Computed values

Formula; Symmetry; System; Method; Density of states within about 0.4 eV of the Fermi energy [states/eV per atom]
Y₂PdGa; P2₁/m, #11; Zn-on-Pd substitution (ZnPd), 1/8 substitution; r2SCAN; 0.674